r2SCAN ΔSCF on r2SCAN+rVV10 geometries gives a surface Ni atom (bonded to 9 Ni, and to N of the adsorbate; 0.1 Å above the adsorbate-free surface's top heavy atom; one of 4 alike) beside the adsorbed product of the step N2H4 → NH2* + NH2* (N2H4 dissociates at its N-N bond) on clean Ni(111) (θ = 1.20 nm⁻²) (remark: its calibration, in a metal, may not carry over; the product may have lower forms; about the mean of a spin-split line) a binding energy of the Ni 2p3/2 photoemission line (zero at the Fermi level, calibrated using one measured line) of 852.25 eV.